{"formula": "perovskite VYO3", "sg": "Pnma", "case": "start: r²SCAN", "xc": "DFT (r2SCAN)", "band gap of the r2SCAN starting point for G0W0 [eV]": 0.30}
{"formula": "NiTeO3", "sg": "P6_3", "case": "start: r²SCAN", "xc": "DFT (r2SCAN)", "band gap of the r2SCAN starting point for G0W0 [eV]": 2.64}